DFT results

Task: estimate the DFT (r2SCAN) result for an O atom (neighbours Zn at 1.89 Å (which has 4 O), Zn at 1.96 Å (4 O), Zn at 2.07 Å (5 O), In at 2.24 Å (6 O); 3.65 Å from the defect) at an O vacancy holding one H (charge -1; as H on metal; the missing O was bonded to 2 In and 2 Zn; nearest metals Zn at 1.8 Å, In at 2.3 Å, In at 2.4 Å, Zn at 2.7 Å and Zn at 3.6 Å) in amorphous InZnO_x (In/Zn = 1/5) (remark: not checked against measurements; a learned potential made the glass; it may ionize in a larger cell; metals trap two of the electrons, and in HSE06 such forms are almost never as stable as charge +1; without the cell's charged background, about 0.2 eV higher per unit of positive charge; with the core hole its sign may differ).
Answer: initial-state O 1s core-level shift (CLS) from the mean O binding energy in the defect-free film -0.55 eV and defect-induced initial-state shift in the O 1s binding energy of the same atom -0.56 eV

Task: estimate the DD-r2SCAN result for a N–Al defect pair (NGe–AlGe) in alpha-Ge (μ_tot(q = -1) = 1 μB, μ_tot(q = -2) = 0 μB) (remark: one charge is never the lowest (negative U)).
Answer: ΔQ (-1/-2) 3.44 amu^½ Å and largest atomic displacement between the -1 and -2 charge states 0.36 Å

Q: What does PBEsol ΔSCF on r2SCAN+rVV10 geometries give for a surface Hf atom (bonded to 5 O, and to Cl of the adsorbate; 1.7 Å below the adsorbate-free surface's top heavy atom) beside reacted SiMe3Cl (split into C3H9Si (on O) and Cl (on Hf)) on bare a-HfO₂ (adsorbed at an areal density of 0.84/nm²) (remark: its lab check passed, but had no case like this; one small patch, and a learned potential made the glass; its calibration, in a metal, may not carry over; other products may be lower; less sure for a transition metal in a compound)?
A: The Hf 4f7/2 core ionization energy (relative to the vacuum level of the surface with no adsorbate, calibrated using one experimental peak) is 21.67 eV.

Q: What does r2SCAN+rVV10 give for Mo(211) slab, initially bare, with N surface coverage of 1.0 atoms per square nanometre (lateral cell area of 0.97 nm²) (remark: from a provisional projection; r2SCAN+rVV10's magnetism here may be an artefact)?
A: The mean ICOHP per N–Mo bond, added N with 3 Mo neighbours is -5.32 eV and the avg. N-Mo bond order from ICOBI, added N on 3 Mo is 0.81.